Calculated properties

| formula | space group | case | method | result | experiment |
|---|---|---|---|---|---|
| YNiGa | Pnma | - | r2SCAN meta-GGA | calculated density 6.75 g/cm3; energy relative to the most stable decomposition products -27 meV/atom; cohesive energy 4.53 eV per atom; N(E_F) 0.60 per eV per atom | - |
| Ac3Sn | Pm-3m | (111)-oriented surface | DFT (PBE) | specific surface energy 0.7 J/m2 | - |
| MnPtSb | F-43m | - | r2SCAN meta-GGA | maximum local moment m_max 4.12 μ_B; magnetic polarization J 0.81 T; Fermi-level spin polarization magnitude 43 %; E(lowest non-FM order) − E(FM) 125 meV per magnetic atom | ordered moment 4.02 μB (half-Heusler, for Mn, spin moment only, XMCD sum rules), saturation magnetisation 0.691 T (bulk value, approximate) |
| 20-µm-thick zinc-blende AlGaN2 drift layer with a doping concentration of 4×10¹⁵ cm⁻³ | - | - | VASP (mBJ) | reverse bias at breakdown 5530 V; critical breakdown field 3.59 MV/cm; log10 of the tunneling current at the breakdown voltage -12 A/cm²; field required for an electron-initiated impact ionization coefficient of 10⁴/cm 4.12 MV/cm | - |
| YGaGeO5 | Pbam | - | r2SCAN meta-GGA | hydrogenic donor ionization energy E_D 40.14 meV; donor Bohr radius 13.7 Å; static dielectric constant for point-charge screening 12.9 | - |
| BaPtGa | P213 | (110) surface | r2SCAN+rVV10 | E_vac − E_F 2.3 eV | - |
| In2AlTeI3 | P21 | (10-1)-oriented surface | HSE06, with the vacuum from r2SCAN+rVV10 | ionisation energy calculated with HSE06 4.98 eV; electron affinity (EA) from the HSE06 hybrid functional 3.21 eV | - |
| tetragonal scheelite BiVO4 | - | - | r2SCAN with spin-orbit coupling | electronic band gap E_g at the r²SCAN+SOC level 2.24 eV | - |